First-principles data

the gas-phase dissociative electron attachment e⁻ + RuHF → RuF + H⁻ by ωB97M-V//ωB97X-D3(BJ) (remark: not checked against measurements; unsure, as CCSD(T) disagrees; a ground state's spin is unsure) → thermochemical threshold energy at 0 K 1.79 eV
In-Ga-Zn oxide (amorphous, 1:1:2 metal atomic ratio), O atom (bonded to 1 In and 2 Zn; 3.67 Å from the defect) at an O vacancy holding one H (charge +1; as H on metal; the missing O was bonded to 1 Ga and 2 Zn; nearest metals Ga at 1.8 Å, Zn at 2.0 Å, Zn at 2.5 Å, Zn at 3.5 Å and Zn at 3.7 Å) by r2SCAN meta-GGA (remark: such values missed their lab check; a learned potential made the glass) → quadrupole coupling C_Q of ¹⁷O 2.50 MHz, field-gradient asymmetry η 0.73
diamond cubic silicon [Fd-3m], Sb(Si)-C(i) pair, charge +2, spin 1/2, about Cs symmetry, nucleus: Si with 4 Si at 2.34 to 2.36 Å, 3.25 Å from the atom with the most spin, mean of 2 alike by PBEsol on HSE06 geometries (remark: another electronic state than HSE06's; the isotropic part lacks core polarization) → isotropic ²⁹Si hyperfine coupling a -7.36 MHz, axial ²⁹Si hyperfine coupling b (A∥ = a + 2b) -2.84 MHz
tantalum disilicide (TaSi2) [P6222], F(i) by DFT (PBEsol) (remark: not checked against measurements) → formation energy relative to that of F's most stable site (extreme Ta-rich limit, where a native defect costs no energy) 1.75 eV, formation energy relative to that of F's most stable site (extreme Si-rich limit, where a native defect costs no energy) 2.45 eV, formation energy relative to that of F's most stable site (chemical potentials midway between their two extremes) 0.71 eV
gas-phase dissociation Si(CH2tBu)Cl3 → SiCl3 + CH2tBu by PBE0-D3(BJ)//ωB97X-D3(BJ) (remark: not checked against measurements) → bond dissociation energy at 0 K 3.70 eV
reaction TiBr4* + Si* → TiBr3* + SiBr* on Si-terminated C54-TiSi2(111) by harmonic transition-state theory on RPBE//rev-vdW-DF2 (remark: the barrier may be too low, as DFT didn't follow the whole path) → log10 of the backward rate constant in s⁻¹ (300 °C, per site at unit coverages) 8.2
Al2O3 in the amorphous state, one Ne atom by r2SCAN on r2SCAN+rVV10 geometries (remark: not checked against measurements; a learned potential made the glass) → solution energy at the lowest site (from the free gas, negative if bound, median over 5 cells) 0.29 eV
an isolated pair of neutral Br and Cd atoms, lowest electronic state found, relative to the separate atoms by scalar-relativistic ωB97M-V (remark: not checked against measurements) → interaction energy (1.3 Å apart) 50.72 eV, interaction energy (1.4 Å apart) 33.09 eV, interaction energy (1.5 Å apart) 21.36 eV, interaction energy (1.6 Å apart) 13.46 eV, interaction energy (1.8 Å apart) 4.506 eV, interaction energy (2 Å apart) 0.508 eV
wurtzite ZnO alloyed with Mg at 16.7% of the cation sites, +2% biaxially strained (0001) film, disorder represented by a single Zn40Mg8O48 SQS, concerted polarization flip through the flat-layered hexagonal structure by r2SCAN meta-GGA → spontaneous polarization (half the charge switched along c) 74.5 μC/cm²
OsAl [Pm-3m], interstitial B, most stable site, B next to 2 Al and 4 Os, B taken from B2H6 with release of H2 by r2SCAN meta-GGA (remark: not checked against measurements) → solution energy (without zero-point energy) 1.15 eV, solution energy (with zero-point energy) 0.84 eV
F on O's site in amorphous In-Ga-Zn oxide (In:Ga:Zn = 3:2:1), at an O site originally bonded to Ga at 1.87 Å, Zn at 2.04 Å, Zn at 2.09 Å, In at 2.10 Å, Fermi level at the conduction band minimum, against ½F2 and ½O2 by HSE06 hybrid DFT (remark: a learned potential made the glass; not checked against measurements; one site in one model) → formation energy (charge +1) -0.54 eV, formation energy (charge -1) 1.42 eV
H interstitial near the Si(001) interface with HfO2, 3.7 Å deep in the Si from interface 1, upper Si(001) surface facing HfO2, bonds to 2 Si at charge +1 vs. 1 Si at charge -1 by HSE06 hybrid DFT (remark: one site in one model; this method missed its lab check) → isotropic Si-29 hyperfine coupling of the atom with the most spin (charge state 0) -143.5 MHz
gas-phase ion-pair formation e⁻ + HfCpMe → HfMe⁺ + Cp⁻ + e⁻ by PBE0-D3(BJ)//ωB97X-D3(BJ) (remark: not checked against measurements) → thermochemical threshold energy at 0 K 8.99 eV
gaseous WOCl4(AsH3), name: (arsine)tetrachlorooxotungsten by binary-encounter-Bethe (BEB) theory on Hartree-Fock orbitals with an ωB97M-V threshold (remark: not checked against measurements; Hartree-Fock's electronic state may differ from DFT's) → electron-impact ionization rate coefficient (Maxwellian electrons, kT = 2 eV) 3e-16 m³/s, electron-impact ionization rate coefficient (Maxwellian electrons, kT = 3 eV) 3.1e-15 m³/s, electron-impact ionization rate coefficient (Maxwellian electrons, kT = 5 eV) 2.4e-14 m³/s, electron-impact ionization rate coefficient (Maxwellian electrons, kT = 10 eV) 1.4e-13 m³/s
In-Ga-Zn oxide (amorphous, 3:1:2 metal atomic ratio), nearest metal to an H on metal at an O vacancy holding two H (charge 0) by LAK ΔSCF on r2SCAN geometries (remark: not checked against measurements; a learned potential made the glass; some sites include a lasting rearrangement of the glass) → core-level In 3d binding-energy shift (relative to its element's mean in the defect-free film, mean over 5 sites where that is In) 0.03 eV, core-level In 3d binding-energy shift (relative to its element's mean in the defect-free film, lowest of 5 sites where that is In) -0.20 eV, core-level In 3d binding-energy shift (relative to its element's mean in the defect-free film, highest of 5 sites where that is In) 0.25 eV, scatter (1σ) of the core-level In 3d binding-energy shift (over 5 sites where that is In) 0.18 eV
wurtzite Al0.75Sc0.25N alloyed with Ga at 8.33% of the cation sites, +1% biaxially strained (0001) film, disorder represented by a single Al32Sc12Ga4N48 SQS, concerted polarization flip through the flat-layered hexagonal structure by DFT-LDA (remark: not checked against measurements) → switching barrier 200.1 meV per formula unit, energy of the reversed state relative to the start, with the dopants left in place 4.5 meV per formula unit